DFT results

crystal; symmetry; case; functional; remark; A_iso(²⁵Mg) [MHz]; axial component b of the ²⁵Mg hyperfine tensor (A_∥ = A_iso + 2b) [MHz]
cubic magnesium monoxide (MgO); Fm-3m; S(O) center, charge +1, spin 1/2, about D2h symmetry, nucleus: Mg with 6 O at 2.10 to 2.11 Å, 3.63 Å from the atom with the most spin, mean of 4 alike; HSE06; the isotropic part lacks core polarization; 0.50; -0.07